Relaxed structures from a DFT study of Ir on Al's site at the 1/2⟨110⟩ edge dislocation in Al (Fm-3m)

They can include metastable forms and reference structures, such as a clean host or a free molecule. Learned potentials proposed many of the starting structures, and made any amorphous part.

The defect in the dipole's cell (Al743Ir), relaxed in PBEsol with the first 500 atoms held:
744
Lattice="44.2214 0 0 0.0733 27.8419 2.4589 0 0 9.8355" pbc="T T T"
Al 5.705 1.381 0.748
Al 17.616 1.38 0.744
Al 8.663 1.494 0.717
Al 11.652 1.538 0.703
Al 14.649 1.497 0.713
Al 41.128 0.952 0.814
Al 44.054 1.094 0.795
Al 2.763 1.239 0.775
Al 20.571 1.227 0.774
Al 29.549 7.71 0.784
Al 32.38 7.662 0.786
Al 35.214 7.672 0.785
Al 38.047 7.735 0.78
Al 26.724 7.805 0.781
Al 40.875 7.838 0.775
Al 23.913 7.932 0.781
Al 43.688 7.966 0.775
Al 2.254 8.104 0.787
Al 21.132 8.079 0.795
Al 18.395 8.247 0.841
Al 4.997 8.258 0.827
Al 7.69 8.405 0.917
Al 15.707 8.394 0.939
Al 10.361 8.413 1.019
Al 13.035 8.398 1.031
Al 7.086 3.719 1.524
Al 16.238 3.718 1.517
Al 10.112 3.793 1.476
Al 13.195 3.79 1.47
Al 39.597 3.172 1.621
Al 42.499 3.298 1.605
Al 1.188 3.435 1.587
Al 22.164 3.411 1.589
Al 4.118 3.578 1.564
Al 19.221 3.568 1.561
Al 30.992 10.008 1.591
Al 33.796 9.988 1.591
Al 36.602 10.023 1.591
Al 28.193 10.083 1.593
Al 39.405 10.11 1.591
Al 25.406 10.202 1.598
Al 42.198 10.234 1.595
Al 0.751 10.38 1.605
Al 22.637 10.352 1.61
Al 3.505 10.539 1.625
Al 19.889 10.521 1.634
Al 41.995 17.297 1.618
Al 0.529 17.454 1.637
Al 3.306 17.599 1.646
Al 20.097 17.596 1.641
Al 6.101 17.719 1.649
Al 17.312 17.719 1.646
Al 8.904 17.8 1.65
Al 11.71 17.828 1.65
Al 14.514 17.8 1.649
Al 6.241 10.697 1.658
Al 17.155 10.689 1.668
Al 8.977 10.79 1.696
Al 11.7 10.8 1.716
Al 14.421 10.78 1.704
Al 11.655 6.036 2.095
Al 8.524 6.027 2.199
Al 14.783 6.018 2.173
Al 5.454 5.922 2.335
Al 17.883 5.912 2.322
Al 35.23 5.352 2.439
Al 38.097 5.42 2.431
Al 26.625 5.492 2.425
Al 40.967 5.527 2.42
Al 23.745 5.62 2.411
Al 43.842 5.652 2.407
Al 2.512 5.784 2.388
Al 20.845 5.761 2.386
Al 37.968 12.394 2.403
Al 40.745 12.508 2.413
Al 24.095 12.63 2.425
Al 43.51 12.657 2.426
Al 2.047 12.819 2.445
Al 21.346 12.799 2.448
Al 1.468 26.739 2.443
Al 4.394 26.88 2.424
Al 19.069 26.879 2.423
Al 7.321 27.003 2.404
Al 16.133 27.007 2.401
Al 4.802 12.976 2.467
Al 18.598 12.964 2.473
Al 7.563 13.094 2.491
Al 10.326 13.146 2.512
Al 13.083 13.143 2.515
Al 15.841 13.085 2.497
Al 43.249 19.729 2.456
Al 1.818 19.867 2.466
Al 4.633 19.992 2.464
Al 18.784 19.995 2.46
Al 7.463 20.091 2.46
Al 10.297 20.148 2.455
Al 13.13 20.15 2.454
Al 15.961 20.096 2.456
Al 42.76 26.595 2.463
Al 1.297 1.166 3.244
Al 4.233 1.311 3.221
Al 19.095 1.305 3.219
Al 7.181 1.444 3.191
Al 16.135 1.446 3.186
Al 10.153 1.526 3.166
Al 13.155 1.528 3.164
Al 30.964 7.679 3.245
Al 33.797 7.66 3.245
Al 36.631 7.697 3.241
Al 28.135 7.753 3.241
Al 39.463 7.782 3.236
Al 25.316 7.866 3.239
Al 42.284 7.9 3.233
Al 0.865 8.034 3.237
Al 22.517 8.003 3.244
Al 42.077 14.936 3.246
Al 42.591 1.023 3.263
Al 3.632 8.179 3.261
Al 19.757 8.16 3.271
Al 6.349 8.34 3.325
Al 17.047 8.333 3.343
Al 0.611 15.098 3.266
Al 20.027 15.244 3.281
Al 3.373 15.255 3.282
Al 6.145 15.385 3.292
Al 17.263 15.379 3.293
Al 8.927 15.467 3.3
Al 11.709 15.494 3.305
Al 14.488 15.464 3.302
Al 0.233 22.114 3.297
Al 3.112 22.243 3.283
Al 5.983 22.359 3.272
Al 8.851 22.444 3.263
Al 14.583 22.448 3.261
Al 17.453 22.364 3.269
Al 11.717 22.477 3.258
Al 9.027 8.428 3.433
Al 11.697 8.394 3.499
Al 14.37 8.41 3.452
Al 11.652 3.796 3.923
Al 2.65 3.506 4.036
Al 20.697 3.488 4.035
Al 17.735 3.647 4
Al 5.596 3.651 4.005
Al 8.59 3.769 3.958
Al 14.726 3.768 3.95
Al 32.394 9.991 4.05
Al 35.199 9.999 4.049
Al 38.005 10.061 4.05
Al 38.147 3.118 4.088
Al 41.047 3.233 4.072
Al 23.627 3.337 4.059
Al 43.952 3.366 4.055
Al 29.592 10.04 4.051
Al 26.798 10.138 4.054
Al 40.803 10.168 4.051
Al 24.019 10.274 4.062
Al 43.587 10.305 4.057
Al 21.261 10.434 4.079
Al 2.13 10.458 4.072
Al 4.874 10.62 4.099
Al 18.521 10.609 4.109
Al 15.787 10.747 4.146
Al 7.609 10.757 4.136
Al 43.371 17.377 4.088
Al 1.915 17.529 4.102
Al 4.702 17.663 4.107
Al 18.706 17.662 4.103
Al 7.502 17.765 4.108
Al 10.307 17.821 4.109
Al 13.113 17.821 4.108
Al 15.914 17.766 4.107
Al 42.873 24.327 4.119
Al 1.567 24.467 4.101
Al 4.472 24.598 4.084
Al 18.979 24.6 4.082
Al 7.372 24.71 4.068
Al 16.072 24.715 4.065
Al 10.271 24.779 4.057
Al 13.17 24.782 4.056
Al 10.341 10.801 4.169
Al 13.059 10.794 4.173
Al 10.096 6.039 4.586
Al 13.213 6.032 4.57
Al 6.968 5.985 4.738
Al 16.353 5.978 4.715
Al 19.376 5.836 4.822
Al 3.973 5.853 4.828
Al 11.724 27.094 4.846
Al 33.797 5.339 4.899
Al 28.062 5.438 4.89
Al 36.663 5.38 4.894
Al 39.532 5.47 4.885
Al 25.187 5.554 4.878
Al 42.403 5.588 4.873
Al 1.063 5.718 4.858
Al 22.299 5.689 4.859
Al 39.358 12.445 4.867
Al 42.129 12.58 4.878
Al 0.669 12.738 4.894
Al 22.72 12.714 4.894
Al 3.424 12.899 4.914
Al 19.973 12.884 4.919
Al 6.181 13.042 4.938
Al 17.221 13.032 4.944
Al 0.419 19.799 4.922
Al 3.223 19.931 4.925
Al 6.047 20.046 4.921
Al 17.374 20.05 4.917
Al 8.88 20.126 4.916
Al 14.546 20.129 4.914
Al 11.713 20.156 4.913
Al 41.292 26.522 4.933
Al 44.226 26.667 4.911
Al 2.931 26.811 4.892
Al 20.538 26.804 4.893
Al 5.857 26.946 4.872
Al 17.601 26.947 4.871
Al 8.787 27.05 4.854
Al 14.664 27.054 4.852
Al 8.945 13.128 4.961
Al 14.462 13.121 4.967
Al 11.705 13.151 4.976
Al 8.663 1.494 5.635
Al 11.652 1.538 5.621
Al 14.649 1.497 5.631
Al 41.128 0.952 5.732
Al 44.054 1.094 5.713
Al 2.763 1.239 5.692
Al 20.571 1.227 5.692
Al 5.705 1.381 5.666
Al 17.616 1.38 5.662
Al 29.549 7.71 5.702
Al 32.38 7.662 5.704
Al 35.214 7.672 5.702
Al 38.047 7.735 5.698
Al 26.724 7.805 5.698
Al 40.875 7.838 5.693
Al 23.913 7.932 5.698
Al 43.688 7.966 5.693
Al 2.254 8.104 5.704
Al 21.132 8.079 5.712
Al 4.997 8.258 5.745
Al 40.7 14.858 5.694
Al 43.454 15.017 5.716
Al 1.99 15.178 5.734
Al 21.405 15.164 5.73
Al 4.758 15.325 5.746
Al 18.647 15.317 5.747
Al 1.674 22.179 5.749
Al 4.548 22.304 5.736
Al 18.89 22.308 5.734
Al 7.418 22.407 5.726
Al 16.018 22.412 5.723
Al 10.284 22.468 5.719
Al 13.15 22.47 5.718
Al 18.395 8.247 5.759
Al 7.69 8.405 5.835
Al 7.536 15.433 5.756
Al 15.876 15.428 5.757
Al 10.318 15.488 5.762
Al 13.099 15.486 5.763
Al 43.008 22.048 5.767
Al 10.361 8.413 5.937
Al 13.035 8.397 5.948
Al 15.707 8.394 5.856
Al 7.086 3.719 6.442
Al 16.238 3.718 6.435
Al 10.112 3.792 6.393
Al 13.195 3.789 6.388
Al 39.597 3.172 6.539
Al 42.499 3.298 6.522
Al 1.188 3.435 6.505
Al 22.164 3.411 6.507
Al 4.118 3.578 6.481
Al 19.221 3.568 6.479
Al 30.992 10.008 6.509
Al 33.796 9.988 6.508
Al 36.602 10.023 6.508
Al 28.193 10.083 6.511
Al 39.405 10.11 6.509
Al 25.406 10.202 6.516
Al 42.198 10.234 6.512
Al 0.751 10.38 6.522
Al 22.637 10.352 6.528
Al 3.505 10.539 6.543
Al 41.995 17.297 6.536
Al 5.922 24.658 6.534
Al 17.525 24.662 6.532
Al 8.822 24.752 6.52
Al 11.72 24.79 6.514
Al 14.621 24.756 6.518
Al 19.889 10.521 6.552
Al 6.241 10.697 6.576
Al 17.155 10.689 6.586
Al 8.977 10.79 6.614
Al 11.7 10.8 6.634
Al 14.421 10.78 6.622
Al 0.529 17.454 6.555
Al 3.306 17.599 6.564
Al 20.097 17.596 6.559
Al 6.101 17.719 6.567
Al 17.312 17.719 6.564
Al 8.904 17.8 6.567
Al 11.71 17.828 6.567
Al 14.514 17.8 6.566
Al 0.112 24.398 6.568
Al 3.02 24.534 6.551
Al 11.655 6.036 7.013
Al 8.525 6.027 7.116
Al 14.782 6.018 7.09
Al 17.883 5.912 7.24
Al 38.097 5.42 7.349
Al 26.625 5.492 7.343
Al 40.967 5.527 7.338
Al 23.745 5.62 7.328
Al 43.842 5.652 7.325
Al 2.512 5.784 7.306
Al 20.845 5.761 7.304
Al 5.454 5.922 7.253
Al 37.968 12.394 7.321
Al 40.745 12.508 7.331
Al 24.095 12.63 7.343
Al 43.51 12.657 7.344
Al 4.394 26.88 7.342
Al 19.069 26.879 7.341
Al 7.321 27.003 7.321
Al 16.133 27.007 7.319
Al 10.255 27.081 7.307
Al 13.195 27.084 7.307
Al 35.23 5.352 7.356
Al 2.047 12.819 7.362
Al 21.346 12.799 7.365
Al 4.802 12.976 7.385
Al 18.598 12.964 7.391
Al 7.563 13.094 7.408
Al 10.326 13.146 7.43
Al 13.083 13.143 7.433
Al 15.841 13.085 7.415
Al 43.249 19.729 7.374
Al 1.818 19.867 7.383
Al 4.633 19.992 7.382
Al 18.784 19.995 7.377
Al 7.463 20.091 7.377
Al 10.297 20.148 7.373
Al 13.13 20.15 7.372
Al 15.961 20.096 7.374
Al 42.76 26.595 7.38
Al 1.468 26.739 7.361
Al 4.233 1.311 8.139
Al 19.095 1.305 8.136
Al 7.181 1.444 8.108
Al 16.135 1.446 8.104
Al 10.153 1.526 8.083
Al 13.154 1.528 8.081
Al 42.591 1.023 8.18
Al 1.297 1.166 8.161
Al 30.964 7.68 8.162
Al 33.797 7.66 8.162
Al 36.631 7.697 8.159
Al 28.135 7.753 8.158
Al 39.463 7.782 8.153
Al 25.316 7.866 8.156
Al 42.284 7.9 8.15
Al 0.865 8.034 8.155
Al 22.518 8.003 8.161
Al 3.632 8.179 8.178
Al 19.757 8.159 8.188
Al 6.349 8.34 8.242
Al 42.077 14.936 8.164
Al 0.611 15.098 8.184
Al 20.027 15.244 8.198
Al 3.373 15.255 8.199
Al 6.145 15.385 8.21
Al 17.263 15.379 8.211
Al 8.927 15.467 8.218
Al 11.709 15.494 8.223
Al 14.488 15.464 8.22
Al 0.233 22.114 8.215
Al 3.112 22.243 8.201
Al 5.983 22.359 8.19
Al 8.851 22.444 8.18
Al 14.583 22.448 8.178
Al 17.453 22.364 8.187
Al 11.717 22.477 8.176
Al 17.047 8.334 8.26
Al 9.026 8.428 8.35
Al 11.697 8.394 8.416
Al 14.37 8.41 8.369
Al 11.652 3.796 8.841
Al 17.735 3.647 8.917
Al 5.597 3.651 8.922
Al 8.59 3.769 8.875
Al 14.726 3.768 8.867
Al 38.147 3.118 9.005
Al 41.047 3.233 8.989
Al 23.627 3.337 8.976
Al 43.952 3.366 8.972
Al 2.649 3.506 8.953
Al 20.697 3.488 8.953
Al 29.592 10.04 8.968
Al 32.394 9.991 8.967
Al 35.199 9.999 8.967
Al 26.798 10.138 8.971
Al 38.005 10.061 8.967
Al 40.803 10.168 8.969
Al 24.019 10.274 8.979
Al 43.587 10.305 8.975
Al 21.261 10.434 8.996
Al 2.13 10.458 8.99
Al 4.874 10.62 9.017
Al 18.522 10.609 9.026
Al 43.371 17.377 9.005
Al 1.915 17.529 9.019
Al 4.702 17.663 9.024
Al 18.706 17.662 9.021
Al 7.502 17.765 9.025
Al 10.307 17.821 9.026
Al 13.113 17.821 9.025
Al 15.914 17.766 9.024
Al 42.874 24.327 9.037
Al 1.567 24.467 9.018
Al 4.472 24.598 9.001
Al 18.979 24.6 8.999
Al 7.372 24.71 8.985
Al 16.072 24.715 8.983
Al 10.271 24.779 8.975
Al 13.17 24.782 8.974
Al 15.787 10.747 9.063
Al 7.609 10.757 9.053
Al 10.341 10.801 9.086
Al 13.059 10.794 9.09
Al 10.095 6.039 9.503
Al 13.213 6.032 9.488
Al 16.352 5.978 9.631
Al 19.376 5.836 9.739
Al 3.973 5.853 9.745
Al 6.968 5.985 9.654
Al 33.797 5.339 9.816
Al 28.062 5.438 9.807
Al 36.663 5.38 9.811
Al 39.532 5.47 9.802
Al 25.187 5.554 9.795
Al 42.403 5.588 9.79
Al 1.063 5.718 9.775
Al 22.299 5.689 9.777
Al 39.358 12.445 9.784
Al 42.129 12.58 9.795
Al 0.669 12.738 9.811
Al 22.72 12.714 9.812
Al 3.424 12.899 9.832
Al 19.973 12.884 9.837
Al 0.419 19.799 9.839
Al 3.223 19.932 9.842
Al 6.047 20.046 9.838
Al 17.374 20.05 9.834
Al 8.88 20.126 9.833
Al 14.546 20.129 9.831
Al 11.713 20.156 9.83
Al 44.226 26.667 9.828
Al 2.931 26.811 9.81
Al 20.538 26.804 9.81
Al 5.857 26.946 9.79
Al 17.601 26.948 9.788
Al 8.787 27.05 9.771
Al 11.724 27.094 9.764
Al 14.664 27.054 9.77
Al 6.181 13.042 9.855
Al 17.221 13.032 9.861
Al 8.945 13.128 9.878
Al 14.462 13.122 9.884
Al 11.705 13.151 9.893
Al 41.292 26.522 9.85
Al 40.7 14.858 10.611
Al 43.454 15.017 10.633
Al 21.405 15.164 10.648
Al 7.418 22.407 10.643
Al 16.018 22.412 10.64
Al 10.284 22.468 10.636
Al 13.15 22.47 10.635
Al 1.99 15.178 10.651
Al 4.758 15.325 10.664
Al 18.647 15.317 10.664
Al 7.536 15.433 10.673
Al 15.876 15.428 10.674
Al 10.318 15.488 10.68
Al 13.099 15.486 10.681
Al 43.008 22.048 10.684
Al 1.674 22.179 10.666
Al 4.548 22.304 10.654
Al 18.89 22.308 10.651
Al 17.525 24.662 11.449
Al 8.822 24.751 11.437
Al 11.72 24.79 11.431
Al 14.621 24.756 11.435
Al 0.112 24.398 11.485
Al 3.02 24.534 11.468
Al 5.922 24.658 11.452
Al 10.255 27.081 12.225
Al 13.195 27.084 12.224
Al 32.317 0.678 0.836
Al 35.234 0.689 0.835
Al 29.394 0.776 0.81
Al 38.193 0.824 0.836
Al 26.441 0.934 0.802
Al 23.508 1.075 0.791
Al 33.829 16.97 1.539
Al 30.902 3.036 1.627
Al 33.794 3.001 1.637
Al 28 3.137 1.611
Al 36.687 3.058 1.635
Al 25.083 3.274 1.605
Al 36.542 17.017 1.566
Al 31.083 17.073 1.56
Al 39.267 17.131 1.595
Al 28.373 17.178 1.592
Al 25.628 17.291 1.606
Al 22.874 17.445 1.626
Al 32.564 19.284 2.281
Al 35.193 19.373 2.298
Al 29.88 19.567 2.306
Al 32.367 5.331 2.439
Al 29.501 5.388 2.433
Al 32.402 12.328 2.398
Al 35.186 12.327 2.4
Al 29.625 12.38 2.403
Al 26.855 12.49 2.412
Al 37.833 19.414 2.367
Al 27.126 19.562 2.413
Al 40.514 19.577 2.43
Al 24.384 19.722 2.441
Al 21.993 26.734 2.439
Al 21.598 19.862 2.455
Al 30.861 26.222 2.482
Al 33.809 26.173 2.49
Al 36.869 26.329 2.53
Al 27.86 26.446 2.464
Al 39.815 26.453 2.487
Al 24.925 26.583 2.451
Al 22.038 1.151 3.241
Al 31.041 14.695 3.202
Al 33.8 14.653 3.199
Al 36.562 14.685 3.211
Al 28.286 14.785 3.223
Al 39.324 14.784 3.226
Al 25.537 14.927 3.24
Al 31.833 21.676 3.198
Al 30.858 0.726 3.285
Al 33.783 0.674 3.301
Al 36.702 0.742 3.289
Al 27.917 0.861 3.261
Al 39.659 0.887 3.283
Al 24.973 1.006 3.252
Al 22.786 15.083 3.261
Al 29.022 21.894 3.328
Al 26.092 21.969 3.288
Al 41.556 21.982 3.329
Al 23.192 22.108 3.288
Al 20.322 22.24 3.276
Al 38.596 21.84 3.408
Al 35.489 21.754 3.671
Al 32.46 16.997 4.016
Al 35.179 16.995 4.017
Al 29.728 17.082 4.03
Al 37.909 17.058 4.041
Al 32.351 3.007 4.094
Al 35.242 3.023 4.095
Al 29.453 3.082 4.078
Al 26.543 3.205 4.066
Al 27.001 17.219 4.06
Al 40.634 17.214 4.066
Al 24.253 17.367 4.075
Al 21.489 17.521 4.092
Al 33.654 23.829 4.067
Al 27.741 24.18 4.114
Al 39.93 24.185 4.147
Al 24.801 24.311 4.089
Al 21.877 24.46 4.093
Al 30.736 24.02 4.229
Al 36.983 24.049 4.223
Al 31.18 19.374 4.742
Al 33.843 19.405 4.722
Al 36.501 19.361 4.793
Al 28.506 19.533 4.801
Al 30.935 5.351 4.897
Al 33.793 12.319 4.859
Al 28.241 12.432 4.867
Al 31.012 12.352 4.86
Al 36.576 12.355 4.862
Al 25.475 12.56 4.877
Al 39.164 19.494 4.866
Al 25.766 19.648 4.89
Al 41.877 19.656 4.906
Al 22.995 19.791 4.908
Al 20.192 19.927 4.915
Al 29.361 26.358 4.937
Al 26.392 26.512 4.911
Al 23.458 26.655 4.901
Al 32.357 26.204 4.973
Al 35.309 26.207 4.952
Al 38.343 26.386 4.971
Al 29.381 0.793 5.737
Al 38.184 0.815 5.742
Al 26.439 0.936 5.715
Al 23.504 1.079 5.708
Al 29.665 14.744 5.676
Al 32.419 14.668 5.667
Al 35.173 14.673 5.665
Al 37.942 14.728 5.678
Al 26.91 14.847 5.691
Al 24.162 15.003 5.711
Al 21.749 22.173 5.737
Al 32.316 0.683 5.76
Al 35.244 0.705 5.763
Al 27.534 21.902 5.778
Al 40.084 21.914 5.821
Al 24.63 22.039 5.751
Al 30.676 21.768 5.934
Al 37.072 21.786 5.97
Al 33.804 21.768 6.063
Al 27.997 3.144 6.533
Al 36.689 3.062 6.55
Al 25.083 3.272 6.523
Al 31.096 17.045 6.491
Al 33.8 17.039 6.47
Al 36.534 17.02 6.488
Al 28.357 17.138 6.509
Al 39.265 17.132 6.514
Al 25.623 17.292 6.523
Al 22.869 17.446 6.543
Al 23.325 24.39 6.55
Al 20.424 24.531 6.548
Al 30.902 3.035 6.551
Al 33.795 3.006 6.557
Al 35.38 23.973 6.631
Al 29.196 24.067 6.607
Al 38.457 24.114 6.645
Al 26.229 24.254 6.552
Al 41.406 24.258 6.591
Al 32.263 23.936 6.762
Al 29.813 19.404 7.237
Al 35.131 19.391 7.195
Al 32.459 19.532 7.215
Al 32.401 12.332 7.319
Al 35.184 12.332 7.319
Al 29.626 12.388 7.322
Al 26.857 12.495 7.331
Al 37.808 19.414 7.288
Al 27.136 19.577 7.338
Al 40.505 19.58 7.347
Al 32.366 5.335 7.358
Al 29.501 5.392 7.354
Al 24.391 19.724 7.366
Al 21.594 19.857 7.37
Al 33.84 26.206 7.45
Al 30.834 26.288 7.403
Al 36.828 26.304 7.422
Al 27.861 26.445 7.367
Al 39.818 26.454 7.409
Al 24.913 26.594 7.36
Al 21.992 26.732 7.357
Al 31.039 14.704 8.13
Al 33.792 14.675 8.119
Al 36.557 14.693 8.128
Al 28.289 14.795 8.143
Al 39.322 14.786 8.145
Al 30.853 0.698 8.205
Al 33.77 0.671 8.217
Al 36.725 0.764 8.218
Al 27.911 0.863 8.186
Al 39.659 0.884 8.196
Al 24.97 1.009 8.175
Al 22.036 1.154 8.161
Al 25.535 14.924 8.161
Al 22.786 15.084 8.179
Al 26.106 21.982 8.229
Al 41.556 21.982 8.244
Al 23.188 22.102 8.193
Al 20.322 22.239 8.196
Al 29.039 21.812 8.284
Al 38.583 21.842 8.343
Al 35.488 21.759 8.471
Al 32.222 21.844 8.819
Al 35.164 17.019 8.927
Al 32.445 17.058 8.934
Al 32.346 3.01 9.011
Al 35.237 3.02 9.016
Al 29.456 3.08 8.998
Al 26.542 3.206 8.986
Al 29.731 17.122 8.971
Al 37.9 17.064 8.958
Al 26.988 17.206 8.974
Al 40.63 17.214 8.984
Al 24.247 17.368 8.994
Al 21.485 17.518 9.012
Al 27.644 24.207 9.004
Al 24.763 24.325 9.01
Al 21.875 24.458 9.009
Al 30.548 24 9.056
Al 36.94 24.047 9.1
Al 39.934 24.185 9.072
Al 33.941 23.965 9.193
Al 33.814 19.448 9.641
Al 36.478 19.376 9.695
Al 31.146 19.542 9.725
Al 30.933 5.355 9.815
Al 31.011 12.347 9.778
Al 33.791 12.325 9.773
Al 28.241 12.432 9.785
Al 36.579 12.351 9.779
Al 25.477 12.563 9.795
Al 28.485 19.508 9.775
Al 39.157 19.492 9.778
Al 25.775 19.663 9.809
Al 41.873 19.656 9.822
Al 22.992 19.786 9.821
Al 20.194 19.928 9.835
Al 29.322 26.352 9.849
Al 26.372 26.529 9.828
Al 23.455 26.661 9.822
Al 32.306 26.167 9.872
Al 35.363 26.266 9.919
Al 38.335 26.382 9.873
Al 29.661 14.748 10.592
Al 32.414 14.673 10.575
Al 35.181 14.657 10.574
Al 37.943 14.728 10.594
Al 26.914 14.856 10.613
Al 24.16 15.001 10.627
Al 27.539 21.919 10.693
Ir 30.157 21.853 10.661
Al 40.089 21.91 10.737
Al 24.607 22.041 10.66
Al 21.753 22.172 10.656
Al 37.05 21.786 10.87
Al 34.019 21.753 11.115
Al 32.069 23.765 11.367
Al 29.184 24.103 11.511
Al 38.446 24.109 11.542
Al 26.258 24.248 11.47
Al 41.41 24.258 11.511
Al 23.325 24.394 11.477
Al 20.427 24.531 11.464
Al 35.487 24.017 11.65
